Simulation summary

Compound & Symmetry & System & Method & Remark & Result \\
\hline
Mn$_3$Ge (311) & Pm$\bar{3}$m, No. 221 & 5.4 Å film & GGA-PBEsol & doubtful & workfunction 4.25 eV \\
YbNi$_2$Ge$_2$ (100) & I4/mmm, No. 139 & 8.0 Å film & TASK & - & workfunction 3.92 eV \\
Ca$_2$Rh$_3$Zn & R$\bar{3}$m, No. 166 & - & r2SCAN+D3(BJ)-ATM & - & mean density of states in a window of roughly ±0.4 eV centred on E$_F$ 0.787 states/eV per atom \\
SrSnF$_6$ (001) & Fm$\bar{3}$m, No. 225 & 17.5 Å film & r²SCAN & - & surface energy σ 0.30 J/m2 \\